We ran DFT (r2SCAN) on CrIr6Ru5 (space group Cmmm) and found that its largest local spin moment inside an integration sphere is 2.48 μ_B. When CaCr2(P2O7)2 (space group P1) is calculated with r2SCAN+U, the largest local spin moment inside an integration sphere is 2.43 μ_B.